With r2SCAN+rVV10, we obtain for Ba2IrNbO6 in Fm-3m a low-frequency dielectric constant of 20.9.

With r2SCAN+D4, we obtain for Hf2GeN2I4 in Pm a low-frequency dielectric constant of 14.9.

Calculations on BeSn(PO4)2 in P-4 with r2SCAN+rVV10 yield a low-frequency dielectric constant of 5.6.

Calculations on Mg3B2C4N4 in C2/m with r2SCAN+rVV10 yield a low-frequency dielectric constant of 13.8.

With hybrid DFT (HSE06), we obtain for RbIO3 (rubidium iodate) in R3m a low-frequency dielectric constant of 7.9.

With DFT (r2SCAN), we obtain for CsNaAc2O4 in P3m1 a low-frequency dielectric constant of 20.3.

With r2SCAN+rVV10, we obtain for Mo2Se3S in P-6m2 a low-frequency dielectric constant of 11.2.

With DFT (r2SCAN), we obtain for ScAlO3 (scandium aluminate) in P63/mmc a low-frequency dielectric constant of 15.4.

Calculations on AcNbO4 in I41/a with DFT (r2SCAN) yield a low-frequency dielectric constant of 14.4.

Calculations on Ba5Zr5Ge2S19 in P21 with r2SCAN+rVV10 yield a low-frequency dielectric constant of 40.9.

Calculations on Li4SnS4 in Pnma with DFT (r2SCAN) yield a low-frequency dielectric constant of 10.4.

Calculations on SbSeI (antimony selenoiodide) in P3m1 with r2SCAN+rVV10 yield a low-frequency dielectric constant of 41.6.